* amorphous SiO2 with 4.1 × 10¹⁴ F atoms/cm², reaction F* + SiMe3(NMe2) → NMe2* + SiMe3F (SiMe3(NMe2) = (dimethylamino)trimethylsilane), 1.45 nm² periodic slab, gas held at 10 Pa: transition-state theory on HSE06-D3(BJ)//r2SCAN+rVV10 (remark: r2SCAN+rVV10 missed its lab check on sticking probabilities; one patch of a glass that a learned potential made; the slab has a lower form; with estimated vibrations) log10 of the site-normalized net reaction rate in s⁻¹ at 150 °C, with competing channels neglected -10.4, log10 of the site-normalized net reaction rate in s⁻¹ at 250 °C, with competing channels neglected -9.1, log10 of the site-normalized net reaction rate in s⁻¹ at 350 °C, with competing channels neglected -8.2, log10 of the site-normalized net reaction rate in s⁻¹ at 450 °C, with competing channels neglected -7.5